Simulation summary

With PBEsol ΔSCF on r2SCAN+rVV10 geometries, we obtain for a surface Pd atom (bonded to 9 Pd, and to F of the adsorbate; level with the adsorbate-free surface's top heavy atom; one of 6 alike) beside reacted F2 (split into 2 × F (on Pd)) on bare Pd(111) (coverage 0.95 per nm²) (remark: its lab check passed, but had no case like this; other products may be lower) a binding energy of the Pd 3d5/2 photoemission line (zero at the Fermi level, calibrated using one measured line) of 334.78 eV and an E<sub>B</sub>(Pd 3d5/2) − E<sub>B</sub>(substrate Pd 3d5/2) of -0.30 eV.